Relaxed structures from a DFT study of these cases:
- a 2-atom Mg cluster on bare TiN(100)
- a single Mg adatom on bare TiN(100)
- a 3-atom Mg cluster on bare TiN(100)
- a 4-atom Mg cluster on bare TiN(100)
- a 5-atom Mg cluster on bare TiN(100)
- a 6-atom Mg cluster on bare TiN(100)

They can include metastable forms and reference structures, such as a clean host or a free molecule. Learned potentials proposed many of the starting structures, and made any amorphous part.

A slab (MgN52Ti52), relaxed in r2SCAN+rVV10 with the first 52 atoms held:
105
Lattice="10.77 0 0 0 10.77 0 0 0 24.9" pbc="T T F"
N 0 0 2
Ti 2.071 0.414 2
N 4.142 0.828 2
Ti 6.214 1.243 2
N 8.285 1.657 2
Ti 10.356 2.071 2
N 1.657 2.485 2
Ti 3.728 2.9 2
N 5.799 3.314 2
Ti 7.87 3.728 2
N 9.942 4.142 2
Ti 1.243 4.556 2
N 3.314 4.971 2
Ti 5.385 5.385 2
N 7.456 5.799 2
Ti 9.527 6.214 2
N 0.828 6.628 2
Ti 2.9 7.042 2
N 4.971 7.456 2
Ti 7.042 7.87 2
N 9.113 8.285 2
Ti 0.414 8.699 2
N 2.485 9.113 2
Ti 4.556 9.527 2
N 6.628 9.942 2
Ti 8.699 10.356 2
Ti 0 0 4.112
N 2.071 0.414 4.112
Ti 4.142 0.828 4.112
N 6.214 1.243 4.112
Ti 8.285 1.657 4.112
N 10.356 2.071 4.112
Ti 1.657 2.485 4.112
N 3.728 2.9 4.112
Ti 5.799 3.314 4.112
N 7.87 3.728 4.112
Ti 9.942 4.142 4.112
N 1.243 4.556 4.112
Ti 3.314 4.971 4.112
N 5.385 5.385 4.112
Ti 7.456 5.799 4.112
N 9.527 6.214 4.112
Ti 0.828 6.628 4.112
N 2.9 7.042 4.112
Ti 4.971 7.456 4.112
N 7.042 7.87 4.112
Ti 9.113 8.285 4.112
N 0.414 8.699 4.112
Ti 2.485 9.113 4.112
N 4.556 9.527 4.112
Ti 6.628 9.942 4.112
N 8.699 10.356 4.112
Ti 6.209 1.242 6.226
N 8.284 1.658 6.24
Ti 10.362 2.068 6.226
Ti 3.725 2.894 6.226
N 5.799 3.314 6.239
Ti 7.87 3.729 6.225
N 9.941 4.142 6.239
Ti 1.244 4.552 6.226
N 3.314 4.971 6.24
Ti 5.386 5.386 6.225
N 7.456 5.799 6.238
Ti 9.526 6.213 6.225
N 0.828 6.628 6.24
Ti 2.899 7.046 6.226
N 4.971 7.456 6.24
Ti 7.043 7.87 6.225
N 9.113 8.284 6.24
Ti 0.417 8.705 6.226
Ti 4.551 9.53 6.226
N 6.628 9.941 6.239
Ti 8.703 10.357 6.226
N -0.001 0 6.251
Ti 2.07 0.414 6.294
N 4.142 0.828 6.253
N 1.657 2.486 6.252
N 2.485 9.113 6.252
Ti 8.282 1.662 8.237
Ti 5.799 3.319 8.236
Ti 9.937 4.142 8.236
Ti 3.319 4.974 8.236
Ti 7.456 5.799 8.235
Ti 0.824 6.625 8.236
Ti 4.976 7.456 8.236
Ti 9.113 8.279 8.237
Ti 6.631 9.937 8.236
Ti 4.173 0.832 8.275
Ti 1.653 2.517 8.273
Ti 2.489 9.082 8.274
Ti 10.738 10.766 8.272
N 2.071 0.414 8.404
N 6.215 1.244 8.391
N 10.339 2.081 8.372
N 3.738 2.916 8.372
N 7.87 3.73 8.388
N 1.242 4.558 8.392
N 5.387 5.385 8.389
N 9.525 6.213 8.388
N 2.901 7.041 8.392
N 7.042 7.868 8.388
N 0.404 8.682 8.372
N 4.573 9.517 8.371
N 8.697 10.355 8.392
Mg 2.074 0.414 10.564

A slab (MgN52Ti52), relaxed in RPBE with the first 52 atoms held:
105
Lattice="10.77 0 0 0 10.77 0 0 0 24.9" pbc="T T F"
N 0 0 2
Ti 2.071 0.414 2
N 4.142 0.828 2
Ti 6.214 1.243 2
N 8.285 1.657 2
Ti 10.356 2.071 2
N 1.657 2.485 2
Ti 3.728 2.9 2
N 5.799 3.314 2
Ti 7.87 3.728 2
N 9.942 4.142 2
Ti 1.243 4.556 2
N 3.314 4.971 2
Ti 5.385 5.385 2
N 7.456 5.799 2
Ti 9.527 6.214 2
N 0.828 6.628 2
Ti 2.9 7.042 2
N 4.971 7.456 2
Ti 7.042 7.87 2
N 9.113 8.285 2
Ti 0.414 8.699 2
N 2.485 9.113 2
Ti 4.556 9.527 2
N 6.628 9.942 2
Ti 8.699 10.356 2
Ti 0 0 4.112
N 2.071 0.414 4.112
Ti 4.142 0.828 4.112
N 6.214 1.243 4.112
Ti 8.285 1.657 4.112
N 10.356 2.071 4.112
Ti 1.657 2.485 4.112
N 3.728 2.9 4.112
Ti 5.799 3.314 4.112
N 7.87 3.728 4.112
Ti 9.942 4.142 4.112
N 1.243 4.556 4.112
Ti 3.314 4.971 4.112
N 5.385 5.385 4.112
Ti 7.456 5.799 4.112
N 9.527 6.214 4.112
Ti 0.828 6.628 4.112
N 2.9 7.042 4.112
Ti 4.971 7.456 4.112
N 7.042 7.87 4.112
Ti 9.113 8.285 4.112
N 0.414 8.699 4.112
Ti 2.485 9.113 4.112
N 4.556 9.527 4.112
Ti 6.628 9.942 4.112
N 8.699 10.356 4.112
N 0 0 6.294
Ti 2.072 0.414 6.346
N 4.142 0.828 6.292
Ti 6.209 1.242 6.274
N 8.285 1.657 6.278
Ti 10.361 2.069 6.274
N 1.657 2.485 6.293
Ti 3.725 2.895 6.274
N 5.798 3.314 6.278
Ti 7.87 3.729 6.271
N 9.941 4.142 6.278
Ti 1.244 4.552 6.274
N 3.314 4.971 6.278
Ti 5.386 5.386 6.272
N 7.456 5.799 6.276
Ti 9.527 6.213 6.271
N 0.828 6.628 6.278
Ti 2.899 7.046 6.274
N 4.971 7.457 6.278
Ti 7.043 7.87 6.271
N 9.114 8.284 6.278
Ti 0.417 8.704 6.274
N 2.485 9.113 6.293
Ti 4.551 9.53 6.274
N 6.628 9.941 6.279
Ti 8.703 10.357 6.274
Ti 4.172 0.832 8.34
Ti 8.281 1.662 8.303
Ti 1.653 2.515 8.341
Ti 5.799 3.319 8.303
Ti 9.936 4.143 8.303
Ti 3.318 4.974 8.304
Ti 7.456 5.799 8.302
Ti 0.824 6.624 8.304
Ti 4.976 7.456 8.303
Ti 9.113 8.279 8.303
Ti 2.489 9.084 8.341
Ti 6.631 9.937 8.304
Ti 10.74 10.766 8.342
N 2.072 0.414 8.503
N 6.215 1.244 8.481
N 10.342 2.079 8.467
N 3.736 2.913 8.467
N 7.87 3.73 8.477
N 1.242 4.558 8.481
N 5.387 5.385 8.477
N 9.525 6.213 8.477
N 2.901 7.04 8.481
N 7.042 7.869 8.477
N 0.406 8.685 8.467
N 4.57 9.519 8.467
N 8.697 10.355 8.481
Mg 2.065 0.412 10.776

A slab (MgN52Ti52), relaxed in PBEsol with the first 52 atoms held:
105
Lattice="10.77 0 0 0 10.77 0 0 0 24.9" pbc="T T F"
N 0 0 2
Ti 2.071 0.414 2
N 4.142 0.828 2
Ti 6.214 1.243 2
N 8.285 1.657 2
Ti 10.356 2.071 2
N 1.657 2.485 2
Ti 3.728 2.9 2
N 5.799 3.314 2
Ti 7.87 3.728 2
N 9.942 4.142 2
Ti 1.243 4.556 2
N 3.314 4.971 2
Ti 5.385 5.385 2
N 7.456 5.799 2
Ti 9.527 6.214 2
N 0.828 6.628 2
Ti 2.9 7.042 2
N 4.971 7.456 2
Ti 7.042 7.87 2
N 9.113 8.285 2
Ti 0.414 8.699 2
N 2.485 9.113 2
Ti 4.556 9.527 2
N 6.628 9.942 2
Ti 8.699 10.356 2
Ti 0 0 4.112
N 2.071 0.414 4.112
Ti 4.142 0.828 4.112
N 6.214 1.243 4.112
Ti 8.285 1.657 4.112
N 10.356 2.071 4.112
Ti 1.657 2.485 4.112
N 3.728 2.9 4.112
Ti 5.799 3.314 4.112
N 7.87 3.728 4.112
Ti 9.942 4.142 4.112
N 1.243 4.556 4.112
Ti 3.314 4.971 4.112
N 5.385 5.385 4.112
Ti 7.456 5.799 4.112
N 9.527 6.214 4.112
Ti 0.828 6.628 4.112
N 2.9 7.042 4.112
Ti 4.971 7.456 4.112
N 7.042 7.87 4.112
Ti 9.113 8.285 4.112
N 0.414 8.699 4.112
Ti 2.485 9.113 4.112
N 4.556 9.527 4.112
Ti 6.628 9.942 4.112
N 8.699 10.356 4.112
N -0.001 0 6.231
N 4.144 0.828 6.231
Ti 6.209 1.242 6.205
N 8.285 1.658 6.22
Ti 10.362 2.068 6.207
N 1.657 2.486 6.231
Ti 3.725 2.894 6.207
N 5.799 3.314 6.22
Ti 7.87 3.729 6.205
N 9.941 4.142 6.22
Ti 1.244 4.552 6.205
N 3.315 4.971 6.22
Ti 5.386 5.386 6.205
N 7.456 5.799 6.218
Ti 9.526 6.213 6.205
N 0.828 6.628 6.22
Ti 2.899 7.046 6.205
N 4.971 7.457 6.22
Ti 7.042 7.869 6.205
N 9.114 8.284 6.22
Ti 0.417 8.705 6.207
N 2.485 9.112 6.231
Ti 4.551 9.53 6.207
N 6.628 9.941 6.22
Ti 8.703 10.357 6.206
Ti 2.071 0.414 6.262
Ti 4.173 0.832 8.231
Ti 8.282 1.662 8.199
Ti 1.653 2.516 8.232
Ti 5.799 3.319 8.199
Ti 9.937 4.142 8.199
Ti 3.319 4.974 8.199
Ti 7.456 5.799 8.198
Ti 0.824 6.625 8.199
Ti 4.976 7.457 8.199
Ti 9.114 8.28 8.199
Ti 2.489 9.082 8.232
Ti 6.631 9.937 8.2
Ti 10.739 10.766 8.232
N 10.341 2.08 8.346
N 3.737 2.915 8.346
N 0.405 8.684 8.346
N 4.572 9.518 8.346
N 2.071 0.414 8.357
N 6.216 1.244 8.359
N 7.87 3.73 8.356
N 1.242 4.559 8.359
N 5.387 5.385 8.356
N 9.525 6.213 8.356
N 2.901 7.04 8.359
N 7.042 7.869 8.356
N 8.697 10.355 8.359
Mg 2.071 0.414 10.52

A slab (Mg2N52Ti52), relaxed in r2SCAN+rVV10 with the first 52 atoms held:
106
Lattice="10.77 0 0 0 10.77 0 0 0 24.9" pbc="T T F"
N 0 0 2
Ti 2.071 0.414 2
N 4.142 0.828 2
Ti 6.214 1.243 2
N 8.285 1.657 2
Ti 10.356 2.071 2
N 1.657 2.485 2
Ti 3.728 2.9 2
N 5.799 3.314 2
Ti 7.87 3.728 2
N 9.942 4.142 2
Ti 1.243 4.556 2
N 3.314 4.971 2
Ti 5.385 5.385 2
N 7.456 5.799 2
Ti 9.527 6.214 2
N 0.828 6.628 2
Ti 2.9 7.042 2
N 4.971 7.456 2
Ti 7.042 7.87 2
N 9.113 8.285 2
Ti 0.414 8.699 2
N 2.485 9.113 2
Ti 4.556 9.527 2
N 6.628 9.942 2
Ti 8.699 10.356 2
Ti 0 0 4.112
N 2.071 0.414 4.112
Ti 4.142 0.828 4.112
N 6.214 1.243 4.112
Ti 8.285 1.657 4.112
N 10.356 2.071 4.112
Ti 1.657 2.485 4.112
N 3.728 2.9 4.112
Ti 5.799 3.314 4.112
N 7.87 3.728 4.112
Ti 9.942 4.142 4.112
N 1.243 4.556 4.112
Ti 3.314 4.971 4.112
N 5.385 5.385 4.112
Ti 7.456 5.799 4.112
N 9.527 6.214 4.112
Ti 0.828 6.628 4.112
N 2.9 7.042 4.112
Ti 4.971 7.456 4.112
N 7.042 7.87 4.112
Ti 9.113 8.285 4.112
N 0.414 8.699 4.112
Ti 2.485 9.113 4.112
N 4.556 9.527 4.112
Ti 6.628 9.942 4.112
N 8.699 10.356 4.112
Ti 2.067 0.407 6.225
N 4.142 0.829 6.241
Ti 6.221 1.24 6.223
Ti 10.35 2.065 6.222
N 1.657 2.486 6.236
Ti 3.729 2.902 6.223
N 5.799 3.313 6.238
Ti 7.868 3.724 6.22
N 9.942 4.142 6.241
Ti 1.245 4.561 6.22
N 3.314 4.972 6.238
Ti 5.384 5.383 6.223
N 7.457 5.799 6.236
Ti 9.534 6.22 6.222
Ti 2.892 7.044 6.223
N 4.971 7.455 6.241
Ti 7.046 7.878 6.225
Ti 4.556 9.527 6.215
N 0 0 6.251
N 8.284 1.656 6.264
N 0.829 6.629 6.264
N 9.113 8.284 6.251
Ti 0.412 8.701 6.292
N 2.485 9.112 6.263
N 6.628 9.943 6.263
Ti 8.701 10.354 6.291
Ti 4.137 0.84 8.238
Ti 1.664 2.499 8.232
Ti 5.792 3.312 8.236
Ti 9.942 4.142 8.239
Ti 3.321 4.972 8.236
Ti 7.449 5.786 8.232
Ti 4.976 7.445 8.238
Ti 0.034 0.048 8.28
Ti 8.273 1.693 8.295
Ti 0.84 6.592 8.295
Ti 9.079 8.237 8.28
Ti 2.526 9.11 8.292
Ti 6.587 9.944 8.292
N 2.079 0.432 8.374
N 6.195 1.255 8.358
N 10.367 2.086 8.374
N 3.731 2.901 8.386
N 7.867 3.728 8.391
N 1.246 4.557 8.391
N 5.383 5.383 8.386
N 9.516 6.198 8.374
N 2.918 7.029 8.358
N 7.034 7.852 8.374
N 0.409 8.703 8.378
N 4.557 9.527 8.397
N 8.704 10.352 8.378
Mg 0.421 8.689 10.516
Mg 8.693 10.366 10.516

A slab (Mg2N52Ti52), relaxed in RPBE with the first 52 atoms held:
106
Lattice="10.77 0 0 0 10.77 0 0 0 24.9" pbc="T T F"
N 0 0 2
Ti 2.071 0.414 2
N 4.142 0.828 2
Ti 6.214 1.243 2
N 8.285 1.657 2
Ti 10.356 2.071 2
N 1.657 2.485 2
Ti 3.728 2.9 2
N 5.799 3.314 2
Ti 7.87 3.728 2
N 9.942 4.142 2
Ti 1.243 4.556 2
N 3.314 4.971 2
Ti 5.385 5.385 2
N 7.456 5.799 2
Ti 9.527 6.214 2
N 0.828 6.628 2
Ti 2.9 7.042 2
N 4.971 7.456 2
Ti 7.042 7.87 2
N 9.113 8.285 2
Ti 0.414 8.699 2
N 2.485 9.113 2
Ti 4.556 9.527 2
N 6.628 9.942 2
Ti 8.699 10.356 2
Ti 0 0 4.112
N 2.071 0.414 4.112
Ti 4.142 0.828 4.112
N 6.214 1.243 4.112
Ti 8.285 1.657 4.112
N 10.356 2.071 4.112
Ti 1.657 2.485 4.112
N 3.728 2.9 4.112
Ti 5.799 3.314 4.112
N 7.87 3.728 4.112
Ti 9.942 4.142 4.112
N 1.243 4.556 4.112
Ti 3.314 4.971 4.112
N 5.385 5.385 4.112
Ti 7.456 5.799 4.112
N 9.527 6.214 4.112
Ti 0.828 6.628 4.112
N 2.9 7.042 4.112
Ti 4.971 7.456 4.112
N 7.042 7.87 4.112
Ti 9.113 8.285 4.112
N 0.414 8.699 4.112
Ti 2.485 9.113 4.112
N 4.556 9.527 4.112
Ti 6.628 9.942 4.112
N 8.699 10.356 4.112
N 0 0 6.291
Ti 2.068 0.408 6.273
N 4.142 0.829 6.279
Ti 6.219 1.242 6.27
N 8.284 1.656 6.303
Ti 10.351 2.066 6.27
N 1.656 2.485 6.274
Ti 3.729 2.902 6.27
N 5.799 3.313 6.276
Ti 7.869 3.724 6.268
N 9.942 4.142 6.28
Ti 1.245 4.561 6.268
N 3.314 4.972 6.276
Ti 5.384 5.383 6.27
N 7.457 5.799 6.274
Ti 9.532 6.219 6.269
N 0.829 6.628 6.303
Ti 2.894 7.043 6.27
N 4.971 7.455 6.279
Ti 7.045 7.876 6.273
N 9.113 8.285 6.291
Ti 0.413 8.7 6.335
N 2.486 9.111 6.302
Ti 4.557 9.527 6.264
N 6.628 9.943 6.302
Ti 8.7 10.355 6.335
Ti 0.03 0.041 8.343
Ti 4.138 0.838 8.306
Ti 1.663 2.497 8.299
Ti 5.793 3.314 8.304
Ti 9.942 4.142 8.307
Ti 3.32 4.971 8.304
Ti 7.45 5.788 8.299
Ti 4.975 7.447 8.306
Ti 9.084 8.244 8.343
Ti 8.275 1.689 8.36
Ti 0.838 6.596 8.36
Ti 2.521 9.111 8.357
Ti 6.592 9.943 8.357
N 2.079 0.429 8.467
N 6.198 1.254 8.451
N 10.365 2.084 8.467
N 3.73 2.901 8.476
N 7.867 3.729 8.481
N 1.246 4.555 8.481
N 5.383 5.384 8.476
N 9.518 6.201 8.467
N 2.915 7.031 8.451
N 7.035 7.855 8.467
N 0.411 8.702 8.473
N 4.556 9.527 8.488
N 8.702 10.353 8.473
Mg 0.442 8.67 10.701
Mg 8.672 10.384 10.701

A slab (Mg2N52Ti52), relaxed in PBEsol with the first 52 atoms held:
106
Lattice="10.77 0 0 0 10.77 0 0 0 24.9" pbc="T T F"
N 0 0 2
Ti 2.071 0.414 2
N 4.142 0.828 2
Ti 6.214 1.243 2
N 8.285 1.657 2
Ti 10.356 2.071 2
N 1.657 2.485 2
Ti 3.728 2.9 2
N 5.799 3.314 2
Ti 7.87 3.728 2
N 9.942 4.142 2
Ti 1.243 4.556 2
N 3.314 4.971 2
Ti 5.385 5.385 2
N 7.456 5.799 2
Ti 9.527 6.214 2
N 0.828 6.628 2
Ti 2.9 7.042 2
N 4.971 7.456 2
Ti 7.042 7.87 2
N 9.113 8.285 2
Ti 0.414 8.699 2
N 2.485 9.113 2
Ti 4.556 9.527 2
N 6.628 9.942 2
Ti 8.699 10.356 2
Ti 0 0 4.112
N 2.071 0.414 4.112
Ti 4.142 0.828 4.112
N 6.214 1.243 4.112
Ti 8.285 1.657 4.112
N 10.356 2.071 4.112
Ti 1.657 2.485 4.112
N 3.728 2.9 4.112
Ti 5.799 3.314 4.112
N 7.87 3.728 4.112
Ti 9.942 4.142 4.112
N 1.243 4.556 4.112
Ti 3.314 4.971 4.112
N 5.385 5.385 4.112
Ti 7.456 5.799 4.112
N 9.527 6.214 4.112
Ti 0.828 6.628 4.112
N 2.9 7.042 4.112
Ti 4.971 7.456 4.112
N 7.042 7.87 4.112
Ti 9.113 8.285 4.112
N 0.414 8.699 4.112
Ti 2.485 9.113 4.112
N 4.556 9.527 4.112
Ti 6.628 9.942 4.112
N 8.699 10.356 4.112
N 0.001 0.001 6.228
Ti 2.068 0.407 6.205
N 4.143 0.829 6.221
Ti 6.22 1.241 6.204
N 8.284 1.658 6.239
Ti 10.35 2.065 6.203
N 1.657 2.485 6.216
Ti 3.729 2.902 6.203
N 5.799 3.313 6.219
Ti 7.868 3.725 6.2
N 9.941 4.142 6.221
Ti 1.245 4.56 6.2
N 3.314 4.972 6.218
Ti 5.384 5.383 6.203
N 7.456 5.8 6.216
Ti 9.533 6.22 6.203
N 0.829 6.627 6.239
Ti 2.893 7.043 6.204
N 4.97 7.455 6.221
Ti 7.045 7.878 6.205
N 9.112 8.284 6.228
N 2.487 9.112 6.239
Ti 4.556 9.527 6.195
N 6.626 9.943 6.238
Ti 0.412 8.7 6.263
Ti 8.701 10.354 6.263
Ti 0.034 0.047 8.231
Ti 4.138 0.839 8.202
Ti 8.274 1.693 8.242
Ti 1.663 2.498 8.196
Ti 5.793 3.312 8.2
Ti 9.941 4.142 8.203
Ti 3.321 4.972 8.2
Ti 7.45 5.787 8.196
Ti 0.839 6.591 8.242
Ti 4.976 7.445 8.202
Ti 9.079 8.238 8.231
Ti 2.526 9.112 8.241
Ti 6.587 9.943 8.241
N 2.079 0.43 8.349
N 6.197 1.254 8.338
N 10.366 2.085 8.35
N 9.518 6.2 8.35
N 2.916 7.031 8.338
N 7.034 7.854 8.349
N 0.41 8.702 8.349
N 8.703 10.353 8.349
N 3.73 2.902 8.354
N 7.867 3.729 8.359
N 1.246 4.556 8.359
N 5.383 5.383 8.354
N 4.556 9.527 8.365
Mg 0.418 8.69 10.482
Mg 8.694 10.364 10.482

A slab (Mg3N52Ti52, net moment 0.9 μB), relaxed in r2SCAN+rVV10 with the first 52 atoms held:
107
Lattice="10.77 0 0 0 10.77 0 0 0 24.9" pbc="T T F"
N 0 0 2
Ti 2.071 0.414 2
N 4.142 0.828 2
Ti 6.214 1.243 2
N 8.285 1.657 2
Ti 10.356 2.071 2
N 1.657 2.485 2
Ti 3.728 2.9 2
N 5.799 3.314 2
Ti 7.87 3.728 2
N 9.942 4.142 2
Ti 1.243 4.556 2
N 3.314 4.971 2
Ti 5.385 5.385 2
N 7.456 5.799 2
Ti 9.527 6.214 2
N 0.828 6.628 2
Ti 2.9 7.042 2
N 4.971 7.456 2
Ti 7.042 7.87 2
N 9.113 8.285 2
Ti 0.414 8.699 2
N 2.485 9.113 2
Ti 4.556 9.527 2
N 6.628 9.942 2
Ti 8.699 10.356 2
Ti 0 0 4.112
N 2.071 0.414 4.112
Ti 4.142 0.828 4.112
N 6.214 1.243 4.112
Ti 8.285 1.657 4.112
N 10.356 2.071 4.112
Ti 1.657 2.485 4.112
N 3.728 2.9 4.112
Ti 5.799 3.314 4.112
N 7.87 3.728 4.112
Ti 9.942 4.142 4.112
N 1.243 4.556 4.112
Ti 3.314 4.971 4.112
N 5.385 5.385 4.112
Ti 7.456 5.799 4.112
N 9.527 6.214 4.112
Ti 0.828 6.628 4.112
N 2.9 7.042 4.112
Ti 4.971 7.456 4.112
N 7.042 7.87 4.112
Ti 9.113 8.285 4.112
N 0.414 8.699 4.112
Ti 2.485 9.113 4.112
N 4.556 9.527 4.112
Ti 6.628 9.942 4.112
N 8.699 10.356 4.112
N 0 0 6.237
Ti 2.073 0.424 6.217
Ti 6.207 1.245 6.216
N 8.286 1.656 6.234
Ti 10.362 2.069 6.215
Ti 7.864 3.734 6.221
N 9.943 4.142 6.235
Ti 1.25 4.55 6.218
Ti 9.52 6.22 6.218
N 0.828 6.628 6.235
Ti 2.906 7.036 6.221
Ti 0.408 8.701 6.215
N 2.484 9.114 6.234
Ti 4.563 9.525 6.216
Ti 8.697 10.346 6.217
N 4.141 0.83 6.264
N 1.66 2.486 6.264
Ti 3.733 2.907 6.291
N 5.8 3.314 6.253
N 3.314 4.971 6.254
Ti 5.385 5.385 6.288
N 7.456 5.799 6.254
N 4.971 7.456 6.253
Ti 7.037 7.863 6.291
N 9.11 8.284 6.264
N 6.629 9.94 6.264
Ti 0 0 8.234
Ti 8.306 1.655 8.23
Ti 9.953 4.14 8.232
Ti 0.817 6.63 8.232
Ti 2.464 9.116 8.23
Ti 4.134 0.786 8.284
Ti 1.623 2.472 8.287
Ti 5.847 3.278 8.285
Ti 3.265 5.004 8.286
Ti 7.505 5.766 8.286
Ti 4.923 7.492 8.285
Ti 9.147 8.298 8.287
Ti 6.636 9.984 8.284
N 2.059 0.399 8.357
N 6.232 1.234 8.38
N 10.361 2.067 8.39
N 3.733 2.906 8.385
N 7.889 3.718 8.377
N 1.229 4.566 8.374
N 5.385 5.385 8.376
N 9.541 6.204 8.374
N 2.881 7.053 8.377
N 7.037 7.864 8.385
N 0.41 8.703 8.389
N 4.538 9.536 8.38
N 8.711 10.371 8.357
Mg 3.744 2.931 10.511
Mg 5.385 5.385 10.521
Mg 7.025 7.84 10.511

A slab (Mg3N52Ti52), relaxed in r2SCAN+rVV10 with the first 52 atoms held:
107
Lattice="10.77 0 0 0 10.77 0 0 0 24.9" pbc="T T F"
N 0 0 2
Ti 2.071 0.414 2
N 4.142 0.828 2
Ti 6.214 1.243 2
N 8.285 1.657 2
Ti 10.356 2.071 2
N 1.657 2.485 2
Ti 3.728 2.9 2
N 5.799 3.314 2
Ti 7.87 3.728 2
N 9.942 4.142 2
Ti 1.243 4.556 2
N 3.314 4.971 2
Ti 5.385 5.385 2
N 7.456 5.799 2
Ti 9.527 6.214 2
N 0.828 6.628 2
Ti 2.9 7.042 2
N 4.971 7.456 2
Ti 7.042 7.87 2
N 9.113 8.285 2
Ti 0.414 8.699 2
N 2.485 9.113 2
Ti 4.556 9.527 2
N 6.628 9.942 2
Ti 8.699 10.356 2
Ti 0 0 4.112
N 2.071 0.414 4.112
Ti 4.142 0.828 4.112
N 6.214 1.243 4.112
Ti 8.285 1.657 4.112
N 10.356 2.071 4.112
Ti 1.657 2.485 4.112
N 3.728 2.9 4.112
Ti 5.799 3.314 4.112
N 7.87 3.728 4.112
Ti 9.942 4.142 4.112
N 1.243 4.556 4.112
Ti 3.314 4.971 4.112
N 5.385 5.385 4.112
Ti 7.456 5.799 4.112
N 9.527 6.214 4.112
Ti 0.828 6.628 4.112
N 2.9 7.042 4.112
Ti 4.971 7.456 4.112
N 7.042 7.87 4.112
Ti 9.113 8.285 4.112
N 0.414 8.699 4.112
Ti 2.485 9.113 4.112
N 4.556 9.527 4.112
Ti 6.628 9.942 4.112
N 8.699 10.356 4.112
N 0.003 -0.001 6.24
Ti 2.073 0.419 6.223
Ti 6.217 1.248 6.24
Ti 10.353 2.067 6.213
N 5.796 3.316 6.23
Ti 7.867 3.724 6.24
N 9.943 4.14 6.248
Ti 1.25 4.552 6.223
Ti 9.524 6.214 6.22
N 0.828 6.627 6.236
Ti 2.905 7.036 6.227
Ti 7.04 7.866 6.221
N 9.112 8.285 6.236
Ti 0.414 8.7 6.225
N 2.486 9.112 6.24
Ti 4.556 9.527 6.214
N 6.63 9.941 6.248
Ti 8.702 10.36 6.221
N 4.142 0.828 6.26
N 8.286 1.656 6.25
N 1.658 2.485 6.262
Ti 3.729 2.905 6.281
N 3.314 4.971 6.253
Ti 5.38 5.385 6.282
N 7.457 5.8 6.261
N 4.971 7.456 6.263
Ti 5.818 3.3 8.242
Ti 0.814 6.634 8.234
Ti 9.113 8.291 8.233
Ti 2.475 9.108 8.237
Ti 6.642 9.95 8.25
Ti 0.005 10.758 8.24
Ti 4.143 0.792 8.289
Ti 8.317 1.636 8.289
Ti 1.626 2.471 8.285
Ti 9.941 4.138 8.251
Ti 3.268 5.004 8.302
Ti 7.489 5.808 8.292
Ti 4.976 7.496 8.287
N 2.062 0.397 8.355
N 6.221 1.233 8.375
N 10.367 2.065 8.38
N 3.736 2.904 8.374
N 7.882 3.728 8.378
N 1.226 4.566 8.37
N 5.384 5.379 8.374
N 9.527 6.215 8.389
N 2.882 7.052 8.37
N 7.055 7.887 8.354
N 0.414 8.699 8.387
N 4.558 9.527 8.396
N 8.707 10.346 8.376
Mg 3.738 2.891 10.528
Mg 5.397 5.389 10.528
Mg 7.009 2.541 10.839

A slab (Mg3N52Ti52), relaxed in RPBE with the first 52 atoms held:
107
Lattice="10.77 0 0 0 10.77 0 0 0 24.9" pbc="T T F"
N 0 0 2
Ti 2.071 0.414 2
N 4.142 0.828 2
Ti 6.214 1.243 2
N 8.285 1.657 2
Ti 10.356 2.071 2
N 1.657 2.485 2
Ti 3.728 2.9 2
N 5.799 3.314 2
Ti 7.87 3.728 2
N 9.942 4.142 2
Ti 1.243 4.556 2
N 3.314 4.971 2
Ti 5.385 5.385 2
N 7.456 5.799 2
Ti 9.527 6.214 2
N 0.828 6.628 2
Ti 2.9 7.042 2
N 4.971 7.456 2
Ti 7.042 7.87 2
N 9.113 8.285 2
Ti 0.414 8.699 2
N 2.485 9.113 2
Ti 4.556 9.527 2
N 6.628 9.942 2
Ti 8.699 10.356 2
Ti 0 0 4.112
N 2.071 0.414 4.112
Ti 4.142 0.828 4.112
N 6.214 1.243 4.112
Ti 8.285 1.657 4.112
N 10.356 2.071 4.112
Ti 1.657 2.485 4.112
N 3.728 2.9 4.112
Ti 5.799 3.314 4.112
N 7.87 3.728 4.112
Ti 9.942 4.142 4.112
N 1.243 4.556 4.112
Ti 3.314 4.971 4.112
N 5.385 5.385 4.112
Ti 7.456 5.799 4.112
N 9.527 6.214 4.112
Ti 0.828 6.628 4.112
N 2.9 7.042 4.112
Ti 4.971 7.456 4.112
N 7.042 7.87 4.112
Ti 9.113 8.285 4.112
N 0.414 8.699 4.112
Ti 2.485 9.113 4.112
N 4.556 9.527 4.112
Ti 6.628 9.942 4.112
N 8.699 10.356 4.112
N 0 0 6.275
Ti 2.072 0.422 6.263
N 4.141 0.83 6.304
Ti 6.209 1.244 6.263
N 8.286 1.656 6.271
Ti 10.361 2.07 6.262
N 1.659 2.486 6.304
Ti 3.731 2.905 6.335
N 5.799 3.314 6.294
Ti 7.865 3.733 6.268
N 9.942 4.143 6.273
Ti 1.249 4.551 6.264
N 3.314 4.971 6.295
Ti 5.385 5.385 6.337
N 7.455 5.799 6.294
Ti 9.521 6.22 6.264
N 0.828 6.627 6.273
Ti 2.905 7.037 6.268
N 4.971 7.456 6.294
Ti 7.039 7.865 6.335
N 9.111 8.285 6.304
Ti 0.409 8.7 6.262
N 2.484 9.114 6.271
Ti 4.561 9.526 6.263
N 6.629 9.94 6.304
Ti 8.698 10.348 6.262
Ti 0 0 8.301
Ti 8.303 1.654 8.297
Ti 9.953 4.139 8.299
Ti 0.817 6.631 8.299
Ti 2.466 9.116 8.297
N 2.06 0.401 8.449
Ti 4.136 0.791 8.351
Ti 1.626 2.473 8.353
Ti 5.843 3.28 8.35
Ti 3.267 5.002 8.351
Ti 7.503 5.768 8.351
Ti 4.927 7.49 8.35
Ti 9.144 8.297 8.353
Ti 6.634 9.979 8.351
N 8.71 10.369 8.449
N 6.23 1.236 8.475
N 10.359 2.067 8.479
N 3.732 2.906 8.475
N 7.888 3.718 8.468
N 1.23 4.565 8.467
N 5.385 5.385 8.47
N 9.54 6.205 8.467
N 2.882 7.052 8.468
N 7.038 7.864 8.475
N 0.411 8.703 8.479
N 4.54 9.534 8.475
Mg 3.727 2.917 10.673
Mg 5.385 5.385 10.679
Mg 7.043 7.853 10.674
